Calculated properties

Calculations on half-Heusler TiRhBi with r2SCAN shifted to the HSE06 gap yield a long-wavelength refractive index of 4.26, an electronic dielectric constant of 18.1, a 589 nm refractive index of 7.21, an absorption threshold for vertical transitions at α = 1 μm⁻¹ of 2.06 eV, a computed optical absorption onset relative to Eg of 0.78 eV and an absorption threshold for vertical transitions at α = 10 μm⁻¹ of 2.10 eV.
With r²SCAN, we obtain for Ca3Au4Sb2 (C2/m) a Ca 3d PDOS at EF (states/eV/Ca atom) of 0.17, an Au 5d PDOS at EF (states/eV/Au atom) of 0.075, a Sb 5s PDOS at EF (states/eV/Sb atom) of 0.013 and a Sb 5p PDOS at EF (states/eV/Sb atom) of 0.36.